Computed values

Ru2Cu2Zn3Cd (Fmmm), +2% biaxial strain in the (001) plane by HSE06 → atomic volume 14.3 A^3/atom
HfIr2Si2 (I4/mmm) by PBEsol → elastic constant C33 414.8 GPa, elastic constant C44 77.68 GPa, ν_VRH 0.305, longitudinal wave speed cL in a polycrystal 5.243 km s⁻¹, vt (polycrystal) 2.779 km s⁻¹, Debye temperature (elastic) 373.4 K
ZnPbF6 (R-3), +1% uniaxial strain along [1-100] by PBEsol (remark: without LO-TO splitting) → maximum zone-center phonon frequency (no LO-TO splitting) 523 cm-1
TiRh7 (Fm-3m), +2% biaxial strain in the (001) plane by PBEsol → density of states within about 0.2 eV of the Fermi energy 0.905 states/eV per atom, strain energy 14.34 meV/atom, average in-plane stress (σxx + σyy)/2 (tensile > 0) 8.129 GPa